First-principles data

compound & space group & system & functional & remark & highest zone-center phonon [cm⁻¹] \\
\hline
VIr$_{2}$Zn & #123 & P = 2 GPa & HSE06 & without LO-TO splitting & 308 \\